First-principles data

Within r2SCAN+rVV10, a 5-atom W cluster on α-cristobalite SiO2(101) with 4.9 Cl per nm² (lowest form found, unreacted with the surface) (remark: this method missed its lab check; may include a change of the surface itself; rests on an intact structure that is metastable against reacting with the surface) is found to have an energy to detach one atom as an isolated adatom of 5.12 eV.